Simulation summary

According to DFT (PBE), Ga2InYO6 [Cm] (ε_[100] = -2.4%, uniaxial) has an E_strained − E_unstrained of 2.808 meV atom⁻¹ and a tension-positive uniaxial stress of -2.729 GPa.